| compound | case | theory | remark | result |
|---|---|---|---|---|
| bare RuAl (110) substrate | surface Ru atom (bonded to 6 Al and 4 Ru, and to 2 C and Co of the adsorbate; 0.3 Å above the adsorbate-free surface's top heavy atom; one of 2 alike) beside intact adsorbed CoCp2, surface coverage 1.00 nm⁻² | r2SCAN on r2SCAN+rVV10 geometries | partly dissociated, with a bond stretched by over 18%; at best metastable, as a reacted form is lower | Bader charge on Ru in the ground state -1.29 e; Bader charge of Ru with the core hole (hole charge included) -1.21 e |
| H_Al in IrAl(110) (Al/Ir-terminated, site depth 4.4 Å) | H sits at the side of the vacancy, whose formation is included | r2SCAN+rVV10 on rescaled rev-vdW-DF2 geometries | the same calculation in rev-vdW-DF2 missed its lab check on pure metals | substitution energy (H taken from gaseous ½ H2, Al returned to solid Al) 2.93 eV |